{"formula": "substrate-free ZrO2 film 8 cation layers thick, cut parallel to the (011) plane of the monoclinic P21/c crystal", "case": "3 HF(ads) per side per cell, cell area 38 Å²", "xc": "r²SCAN+rVV10", "remark": "not checked against measurements; sensitive to the arrangement of H; the k-mesh can miss a band edge", "electron affinity E_vac − EC (bulk EC, avg. of both faces) [eV]": 3.70}
{"formula": "freestanding (001)-oriented HfO2 thin film 3 cation layers thick, cut from the ferroelectric orthorhombic Pca2_1 phase", "case": "c as the polar axis, 1×2 slab, 1 O²⁻ removed from the negative side and placed on the positive side in each 52 Å² cell", "xc": "r²SCAN+rVV10", "remark": "not checked against measurements; it may have no barrier to the lower form; only metastable; the k-mesh can miss a band edge", "Eea relative to the bulk conduction-band edge (positively polarised face) [eV]": 3.64, "electron affinity from the bulk CBM at the negative polar surface [eV]": 2.87}
{"formula": "a free-standing (011) film of 8 cation layers cut from monoclinic (P21/c) Hf0.5Zr0.5O2", "case": "Hf and Zr in alternate planes, with 3 × (O replaced by 2 F) on each face per 38 Å² cell", "xc": "r²SCAN+rVV10", "remark": "not checked against measurements; the k-mesh can miss a band edge", "electron affinity (EA) from the bulk conduction band minimum, higher-vacuum-level face [eV]": 5.41, "electron affinity from the bulk CBM at the surface with the lower vacuum level [eV]": 5.35}
{"formula": "unsupported (110) slab of rutile TiO2 (space group P42/mnm) containing 4 cation layers", "case": "clean film held at -2% biaxial lattice strain", "xc": "one-shot HSE06 on r²SCAN+rVV10 orbitals and geometries", "remark": "not checked against measurements; one-shot gaps come out too wide in this compound; the k-mesh can miss a band edge", "electron affinity E_vac − EC (bulk EC, avg. of both faces) [eV]": 4.55}